Calculated properties

PBEsol predicts that an individual Cr atom on the (10$\bar{1}$0) surface of Ru has a closest Ru separation at the energetically most favourable adsorption site of 2.48 Å, a height h at the preferred adsorption site, above the top atom of the clean surface of 1.40 Å, a net Bader charge at the lowest-energy adsorption site of 0.61 e and an absolute Hirshfeld spin moment of the adatom at its most stable site of 2.92 μB.